First-principles data

Within r²SCAN+rVV10, InSb3F18 (space group P-3c1) is found to have an averaged In self-IFC of 319 N/m, an averaged Sb self-IFC of 789 N/m and an averaged F self-IFC of 170 N/m.